Simulation summary

compound  space group  system  method  result  measured
SnO$_2$  #62  -  optB88-vdW  calculated band gap 1.19 eV  SnO2 (phase not stated): band gap = 3.6 eV (bulk, approximate)
LiTaTi$_2$  #123  in the Ti$_2$TaZn lattice  r²SCAN  calculated band gap 0.00 eV  -
NbAl2Mn3  P4/mmm  -  r²SCAN  formation energy -0.21 eV per atom  -
HfCo$_2$Si$_2$  #139  +3% biaxial strain parallel to (100), zero out-of-plane strain  BLYP  calculated band gap 0.00 eV  -
Ca$_2$SrSb$_2$  #164  -  PBEsol  bulk modulus 33 GPa  -
Na$_3$H$_3$I$_2$ClBr$_3$  #8  -  PBEsol  formation energy -0.93 eV per atom  -
ZrS2  P63mc  +3% uniaxial strain along [11-20]  PET-OMat-S+D3(BJ) (machine-learned potential)  volume 22.4 Å³ per atom  -
W$_2$ZrTiN$_4$  #38  -  r²SCAN  volume 10.5 Å³ per atom  -
Mn2C  I4/mcm  -  LDA  density of states within about 0.2 eV of the Fermi level 1.266 states/eV per atom; spin polarisation near the Fermi level 3.00 %; largest spin moment on one atom 0.252 μB  -
PbCa$_2$Br$_6$  #12  +1.2% (001) biaxial strain  LDA  calculated smallest direct gap 3.237 eV  -
Mn$_2$GeS$_4$  #121  -  PBEsol+SOC  largest spin moment on one atom 3.794 μB; largest orbital moment on one atom, in size 0.004 μB  Mn2GeS4 (orthorhombic, Pnma): ordered moment = 4.7 μB (for Mn, 4.2 K)
Al$_2$PtTa  #65  -  HISS  volume 15.3 Å³ per atom  -